Computed values

Q: What does MS-B86bl give for Ti2V2C3 (I4/mmm) (remark: doubtful: it includes the strain energy of another functional's geometry)?
A: The energy of formation is -0.63 eV/atom.

Q: What does r2SCAN+D3(BJ)-ATM give for MgZnS2 (Pmc21)?
A: The energy of formation is -1.36 eV/atom.

Q: What does LAK give for Ag2CuC3N3S3 (Cm, No. 8) (remark: doubtful: it includes the strain energy of another functional's geometry)?
A: The energy of formation is 0.06 eV/atom.

Task: estimate the DFT-LDA result for CdAs2 (P-3m1).
Answer: energy of formation 0.08 eV/atom
When CdAs2 (I4122) is measured, the formation enthalpy is -17.6 kJ/mol (298.15 K).

Q: What does HSE06 hybrid DFT give for ZnPdRhLi (F-43m, No. 216)?
A: The energy of formation is -0.49 eV/atom.

Task: estimate the r2SCAN+rVV10 result for TiSeTe (P6_3mc, No. 186).
Answer: energy of formation -1.07 eV/atom

Task: estimate the DFT-LDA result for Sn2Si3 (R-3m, No. 166).
Answer: energy of formation 0.13 eV/atom

Task: estimate the MACE-MPA-0 (machine-learned potential) result for FeRh2In (Fm-3m).
Answer: energy of formation -0.23 eV/atom

Task: estimate the DFT (PBEsol) result for NiLaBaO4 (I4mm, No. 107).
Answer: energy of formation -2.38 eV/atom

Task: estimate the DFT (PBEsol) result for LuCuSn (P63/mmc).
Answer: energy of formation -0.53 eV/atom

Task: estimate the r2SCAN meta-GGA result for ZrTaP (P-62m).
Answer: energy of formation -0.98 eV/atom

Q: What does optPBE-vdW give for KLa2FeO6 (R-3)?
A: The energy of formation is -2.54 eV/atom.